First-principles data

Calculations on a (100)-oriented surface of Ca2N2Zn [I4/mmm] (thickness t = 7.1 Å) with PBEsol yield a work function of 2.59 eV.

Calculations on β-V2O5 [P21/m] with LDA yield a directional harmonic mean hole mass ⟨1/mh*⟩⁻¹ of 2.685 m_e.

With r2SCAN, we obtain for Al2B2GaInSb6 [C2] an atomic volume of 26.2 Å^3/atom.

With r2SCAN+D3(BJ)-ATM, we obtain for Al2MoTi [Imm2] an atomic volume of 15.3 Å^3/atom.

With MACE-MPA-0 (machine-learned potential), we obtain for a (11-20)-oriented surface of BaGa5 [P6/mmm] (thickness t = 9.1 Å) a surface energy per unit area of 0.46 J m⁻².

With r2SCAN, we obtain for a (100)-oriented surface of Cu2Si2Zr [I4/mmm] (thickness t = 11.2 Å) a mean NN distance of 2.408 Å, a height difference between the highest and lowest nuclei in the film of 9.689 Å and a minimum nearest-neighbour distance of 2.282 Å.

With SevenNet-l3i5 (machine-learned potential), we obtain for Ca2MgNi2O6 [Amm2] an atomic volume of 11.8 Å^3/atom.

Calculations on Zn on the B site (site 2 of 2) in β-CaB4O7 (on 1 of 16 sublattice sites) with r2SCAN yield a total spin moment per cell of 1 Bohr magnetons and a largest local spin magnetic moment μ_spin of 0.245 Bohr magnetons.

Calculations on the neutral potassium vacancy (VK) (6-fold site) in K3O4Pt2 [Cmcm] (supercell size: 36 atoms) with BEEF-vdW yield a density of states within about 0.4 eV of the Fermi energy of 0.548 states/eV per atom.

With r2SCAN+rVV10, we obtain for a (101)-oriented surface of FeNiTi4 [P4/mmm] (thickness t = 11.3 Å) a surface energy per unit area of 2.72 J m⁻².

With r2SCAN, we obtain for the (100) surface of AgHg2AlS4 [I-42m] (8.6 Å film) a theoretical bandgap of 1.79 eV.

With r2SCAN, we obtain for the neutral silicon vacancy (VSi) (site 4 of 7) in C7GeSi7Sn [Cm] (supercell size: 48 atoms) a largest host-atom relaxation distance of 0.403 Å.

Calculations on the neutral rhodium vacancy (VRh) (6-fold site) in Ge6Lu4Rh7 [Im-3m] (supercell size: 34 atoms, reference: pure elements) with r2SCAN+SOC (remark: doubtful: it includes the strain energy of another functional's geometry) yield an energy of formation of 3.53 eV.

With MACE-MPA-0 (machine-learned potential), we obtain for O4SiTi [Pmmm] an E_form of -2.90 eV per atom.

Calculations on the neutral tellurium vacancy (VTe) (next to 6 Sb) in a sheet of GeSb2Te4 (supercell size: 28 atoms, reference: pure elements) with PBEsol yield an energy of formation of 1.65 eV.

Calculations on Li substituting for Pd in Ba4Pd3 [I-43d] (1 in 12) with HSE06 yield a density of states within about 0.4 eV of the Fermi energy of 0.498 states/eV per atom.